| Crystal | Case | Theory | Remark | Result |
|---|---|---|---|---|
| amorphous In-Ga-O with In:Ga = 1:5 | O atom (bonded to 1 In and 2 Ga at 1.83 to 2.13 Å), defect-free, melt-quenched sample 7 | r2SCAN with semicore states | such values missed their lab check; a learned potential made the glass; the sign means little, as η is near 1 | oxygen-17 quadrupolar coupling C_Q -4.00 MHz |
| amorphous In-Zn-O with In:Zn = 1:5 | O atom (bonded to 1 In and 3 Zn; 3.11 Å from the defect) at an O vacancy (charge +2; the missing O was bonded to 1 In and 3 Zn; nearest metals Zn at 2.0 Å, Zn at 2.2 Å, Zn at 2.5 Å, In at 2.6 Å and In at 3.3 Å) | LAK on r2SCAN geometries | such values missed their lab check; a learned potential made the glass | oxygen-17 quadrupolar coupling C_Q -1.54 MHz |
| amorphous In-Ga-Zn oxide (In:Ga:Zn = 3:2:1) | O atom (bonded to 2 In and 1 Ga; 3.16 Å from the defect) at an O vacancy (charge +2; the missing O was bonded to 1 In and 2 Ga; nearest metals Ga at 1.7 Å, In at 2.4 Å, Ga at 2.9 Å, Ga at 3.0 Å and In at 3.4 Å) | r²SCAN | such values missed their lab check; a learned potential made the glass; includes a lasting rearrangement of the glass | oxygen-17 quadrupolar coupling C_Q 4.60 MHz; electric-field-gradient (EFG) asymmetry η 0.32 |
| amorphous Ga-Zn oxide (Ga:Zn = 2:1) | O atom (bonded to 2 Ga and 1 Zn; 3.32 Å from the defect) at interstitial H (charge -1; as a hydroxyl; nearest metals Zn at 2.4 Å, Ga at 2.4 Å, Ga at 2.4 Å, Zn at 2.5 Å and Ga at 2.6 Å) | r²SCAN | such values missed their lab check; a learned potential made the glass; metals trap two of the electrons; includes a lasting rearrangement of the glass | oxygen-17 quadrupolar coupling C_Q 5.87 MHz; electric-field-gradient (EFG) asymmetry η 0.23 |